{"compound": "β-silicon nitride", "system": "Mn replacing Si, charge 0, spin 3/2, about Cs symmetry, nucleus: N with 2 Si at 1.69 to 1.72 Å and 1 Mn at 1.85 Å, 1.85 Å from the atom with the most spin, mean of 2 alike", "method": "HSE", "isotropic part of the nitrogen-14 hyperfine tensor [MHz]": 1.96, "¹⁴N dipolar HFCC A_dip (A∥ = A_iso + 2A_dip) [MHz]": 0.82, "e²Qq/h (¹⁴N) [MHz]": -1.18, "η": 0.78, "spin-up minus spin-down electron count in the atom's Voronoi cell [electrons]": 0.059, "local s-channel spin population (PAW-sphere projection) [electrons]": 0.002}
{"compound": "hydroxyl-terminated monoclinic-phase HfO2(001) carrying 7.6 bridging OH groups per nm², after 1.9 OH groups per nm² were each replaced by one Br", "system": "1.05 nm² cell", "method": "RPBE//r2SCAN+rVV10", "vacuum-level shift ΔE_vac from the unmodified surface, with the slab-interior potential as reference [eV]": 0.54}
{"compound": "Hf substituting for one Ir atom at a depth of 0.3 Å in Al/Ir-terminated IrAl(110)", "method": "rev-vdW-DF2", "remark": "this method missed its lab check on pure metals", "substitution energy of Hf for Ir relative to bulk Hf and bulk Ir [eV]": 0.21, "segregation energy ΔE_seg referenced to a like site 4.4 Å beneath the surface (negative values favour this site) [eV]": -1.77}
{"compound": "non-crystalline InGaZnO4 formed by cooling at 3 kelvin per picosecond", "system": "Zn atom (bonded to 4 O; 3.98 Å from the defect) at interstitial H (charge +1; as a hydroxyl; nearest metals In at 2.3 Å, Zn at 2.4 Å, Zn at 2.4 Å, Ga at 2.7 Å and In at 2.8 Å)", "method": "r²SCAN", "remark": "such values missed their lab check; a learned potential made the glass; includes a lasting rearrangement of the glass", "⁶⁷Zn NMR quadrupolar coupling parameter C_Q [MHz]": 13.1, "quadrupole asymmetry parameter η": 0.46}
{"compound": "one Pb atom on free-standing monolayer h-BN with a four-atom hole (one B and its three neighbours)", "system": "where it lands", "method": "r2SCAN+rVV10", "atoms-in-molecules (AIM) charge on Pb [e]": 0.36, "Hirshfeld magnetic moment of Pb [μB]": 0.99, "total spin magnetic moment [μB]": 2, "minimum Pb–B distance [angstrom]": 3.03}
{"compound": "two-atom system of uncharged Be and Ta in free space", "system": "lowest electronic state found, classical scattering by the repulsive part of the potential, by centre-of-mass energy", "method": "scalar-relativistic Hartree-Fock", "remark": "not checked against measurements", "diffusion cross-section Q⁽¹⁾ at E = 100 eV [Å²]": 2.40, "diffusion cross-section Q⁽¹⁾ at E = 300 eV [Å²]": 1.33, "diffusion cross-section Q⁽¹⁾ at E = 1000 eV [Å²]": 0.617, "diffusion cross-section Q⁽¹⁾ at E = 3000 eV [Å²]": 0.271}
{"compound": "gas-phase ion-pair formation e⁻ + GeH3(OiPr) → GeH3⁻ + OiPr⁺ (rearranged) + e⁻", "method": "PBE0-D3(BJ)//ωB97X-D3(BJ)", "remark": "not checked against measurements", "thermochemical threshold at 0 K [eV]": 7.63}
{"compound": "bixbyite indium oxide", "space_group": "Ia-3", "system": "N–Zr defect pair (N(O)–Zr(In)), charge 0, on the In site with 6 O at 2.13 to 2.23 Å", "method": "r²SCAN", "O Bader charge averaged over 2 atoms located 2.3 Å from the center of the defect [e]": -1.33, "net Bader charge of one oxygen atom located 2.5 Å from the centre of the defect [e]": -1.32, "In Bader charge averaged over 2 atoms located 2.6 Å from the center of the defect [e]": 1.88, "net Bader charge of one oxygen atom located 2.7 Å from the centre of the defect [e]": -1.32, "net Bader charge of one indium atom located 2.9 Å from the centre of the defect [e]": 1.87, "net Bader charge of one oxygen atom located 3.0 Å from the centre of the defect [e]": -1.32}
{"compound": "Si–N bond-breaking reaction of Si(NHSiH3)2(OH)-NHSiH3 (a cluster representing silicon nitride) with HF and HCl in water", "system": "3 further explicit waters, etchant at 1 mol/L, its parts already together, associative path", "method": "ωB97M-V/SMD//B3LYP-D4", "remark": "this method missed its lab check", "electronic energy of the reactant complex relative to the isolated reactants [kJ mol⁻¹]": -70.1, "ΔE_el(separated reactants → TS1, Si–F formation + 2 H transfers) [kJ mol⁻¹]": -56.1, "electronic energy of the first intermediate (adduct) relative to the separated reactants [kJ mol⁻¹]": -106.5, "electronic energy ΔE of the second TS (transfer of H) measured from the separated reactants [kJ mol⁻¹]": -101.7, "E_el(INT2, adduct) − E_el(separated reactants) [kJ mol⁻¹]": -123.5, "electronic energy of TS3 (Si-N bond cleavage) relative to the separated reactants [kJ mol⁻¹]": -104.1}
{"compound": "Si(100)-(2×1), with one Cl on each dimer atom", "system": "reaction Cl* + SiH3Cl → H* + SiH2Cl2, 1.18 nm² cell", "method": "r2SCAN+rVV10", "d_TS(Si–Cl) of the bond formed in the reaction [angstrom]": 2.44, "d_TS(H–Si) of the bond formed in the reaction [angstrom]": 1.63, "d_TS(Cl–Si) of the bond cleaved in the reaction [angstrom]": 2.73, "d_TS(Si–H) of the bond cleaved in the reaction [angstrom]": 1.66, "lower bound on the imaginary frequency of the transition state [cm⁻¹]": 93, "ZPE(TS) − ZPE(separated reactants) [eV]": 0.01}
{"compound": "clean Cu(111) surface", "system": "methoxo(methyl)bis(methylcyclopentadienyl)hafnium adsorbed on a full inhibitor layer of aniline (bound by aniline → C6H6N* + ½ H2; 5.4 per nm²), 1.48 nm² cell", "method": "optB88-vdW//r2SCAN+rVV10", "remark": "not checked against measurements", "molecular adsorption energy (negative if bound) [eV]": -0.82}
{"compound": "w-Al0.67Sc0.33N:La with La at 4.17% of cation sites", "system": "stress-free, one quasi-random Al30Sc16La2N48 cell, single domain", "method": "GGA-PBEsol", "remark": "not checked against measurements", "elastic tensor component C11 [GPa]": 271, "elastic tensor component C12 [GPa]": 142, "elastic tensor component C13 [GPa]": 126, "elastic tensor component C33 [GPa]": 184, "elastic tensor component C44 [GPa]": 87}
{"compound": "hydroxylated α-cristobalite SiO2(101) (single silanols, 4.9 OH/nm²)", "system": "O atom (in C4H10AlO4; bonded to 2 O) of the adsorbed product of the step O-AlMe(OiPr)* + O3 → O-Al(OiPr)(OOOMe)* (earlier: AlMe2(OiPr) monomer binds at O-H and loses Me as CH4), coverage 0.61 per nm²", "method": "r2SCAN ΔSCF on r2SCAN+rVV10 geometries", "remark": "its lab check passed, but had no case like this; the product may have lower forms; less sure, as electrons probably drifted into a level that the hole pulls down", "O 1s XPS peak position on a binding-energy scale zeroed at the adsorbate-free surface's vacuum level and calibrated with one measured line [eV]": 540.66, "oxygen 1s core-electron binding energy shift (ΔCEBE) from the same level in the substrate [eV]": 2.69, "ΔBE_final(O 1s) vs. substrate peak [eV]": -0.44}
{"compound": "rutile TiO2", "space_group": "P42/mnm", "system": "Mg on Ti's site, charge -1, spin 1/2, about Cs symmetry, nucleus: O with 3 Ti at 1.93 to 2.01 Å, 2.76 Å from the atom with the most spin, mean of 2 alike", "method": "HSE", "remark": "this charge is never the stable one", "l = 1 component of the spin population in the atom's PAW sphere [electrons]": 0.016}
{"compound": "bilayer of α-In2Se3-type Ga2S3 (fourfold side down) in AbBcA CaAbC stacking", "system": "sites lettered from the bottom, anions in capitals", "method": "DFT-LDA", "remark": "not checked against measurements", "energy relative to AbBcA BcCaB stacking [meV per unit cell]": 3.9, "vertical distance between the nearest atomic planes of adjacent layers [angstrom]": 3.028, "potential step ΔV (upper minus lower vacuum) [mV]": -2960.8, "rigid-layer shear mode frequency [cm⁻¹]": 15.5, "LB mode frequency (rigid-layer approximation) [cm⁻¹]": 29.1}
{"compound": "gaseous CFCl2I", "system": "name: dichlorofluoroiodomethane", "method": "B2GP-PLYP-D3(BJ)//ωB97X-D3(BJ)", "remark": "not checked against measurements", "vertical first electron affinity [eV]": 0.43, "AEA [eV]": 1.58, "anion vertical detachment energy [eV]": 2.66}